TiZr2HfTe8 (space group P2/m), Sb_Te (next to 1 Ti and 2 Zr), 1 of 16 replaced; HSE06+D3(BJ) (remark: doubtful: it includes the strain energy of another functional's geometry); substitution energy 1.33 eV
SnGe6Si (space group P3m1), As_Ge (site 8 of 12), 1 of 36 replaced; r2SCAN; calculated gap between filled and empty levels 0.000 eV
Ag2PdSc3 (space group P4/mmm), Pd_Sc^× (14-fold site), 24-atom supercell, referenced to the pure elements; r2SCAN; defect formation energy 0.22 eV
InMoO4 (space group P2_1/c), (001) surface plane, 7.3 Å thick; r2SCAN; electron affinity 4.80 eV
PtSnO4 (space group C2/m), 2D sheet, 3 monolayers; rVV10; ionization energy 7.53 eV
RhScLiSb (space group F-43m); HSE06; calculated widest gap near the Fermi level 1.144 eV; calculated gap between filled and empty levels 1.144 eV
SrMg3Cu (space group P21/m), (110) surface, 8.1 Å film; HISS; calculated band gap 0.00 eV
Ag4Sr (space group I4/mmm), (100) surface plane, 8.6 Å thick; HISS+SOC (remark: doubtful: it includes the strain energy of another functional's geometry); surface energy 0.65 J/m2
MgPd2Ga (space group Fm-3m), (110) surface, 6.5 Å film; CHGNet 0.3.0 (machine-learned potential); surface energy 0.46 J/m2
Pd2ScLa (space group P4/mmm), (110) surface plane, 9.5 Å thick; LDA; density of states within about 0.2 eV of the Fermi level 0.810 states/eV per atom
ScPd2Sn (space group P63/mmc); PET-MAD-S 1.6 (machine-learned potential); bulk modulus 114 GPa
LiCsSeO4 (space group F-43m), V_Se^×, 56-atom supercell, referenced to the pure elements; r²SCAN+rVV10 (remark: doubtful: the cell's symmetry or starting geometry may have kept it from a lower structure); defect formation energy 11.10 eV
Pb4SSeTe2 (space group Cm); PET-OMAD-S (machine-learned potential); shear modulus (Hill average) 22.42 GPa; Young's modulus (Hill average) 57.68 GPa; Poisson's ratio (Hill average) 0.286; longitudinal speed of sound in a polycrystal 3.016 km/s; transverse speed of sound in a polycrystal 1.650 km/s; elastic Debye temperature 176.0 K
CuBaSF (space group P4/nmm), (100) surface plane, 16.1 Å thick; SevenNet-0 (machine-learned potential); surface energy 0.27 J/m2
Nb5Si3 (space group P63/mcm), As substituting for Nb (8-fold site), 1 in 20; r2SCAN; lattice constant a 7.581 Å; lattice constant c 5.204 Å; mean distance from the doped site to its 8 nearest neighbours 2.673 Å; change in volume per atom -0.265 %
Pb6S5Te (space group C2/m), (100) surface plane, 10.4 Å thick; HSE06; electron affinity 3.05 eV